DFT results

[r2SCAN+rVV10] trigonal MgI2 (01-11) on a tetragonal SrWO4 (101) substrate: work of separation = 0.467 J/m², shortest distance across = 2.02 Å, interface dipole = 2.08 eV
[r2SCAN meta-GGA] La3Sb5O12 (100) surface (space group I-43m): ionization energy = 4.48 eV
[r2SCAN+rVV10] LaOBr on WS2: binding energy = 13.2 meV/Å², spacing = 3.41 Å, interface dipole = -0.0779 eV
[r2SCAN+rVV10] Pnnm PtO2(010) on Pnma YScO3(100): work of separation = 2.76 J/m², shortest distance across = 1.96 Å, interface dipole = 3.03 eV
[r2SCAN+rVV10] tetragonal InBi (001) on a cubic TiN (100) substrate: work of separation = 0.638 J/m², shortest distance across = 3.09 Å, contact potential = 1.48 eV
[r2SCAN+rVV10] hexagonal WN (10-12) on an orthorhombic LaRh (010) substrate: work of separation = 3.09 J/m², shortest distance across = 2.61 Å, contact potential = 1.52 eV
[r2SCAN+rVV10] orthorhombic HfSi2 (001) on a rhombohedral LaAlO3 (10-14) substrate: shortest distance across = 1.77 Å, interface dipole = 1.04 eV
[r2SCAN with HSE06 band edges] Mg3Pt on amorphous Al2O3 (remark: a learned potential made the glass; doubtful): hole barrier = 4.93 eV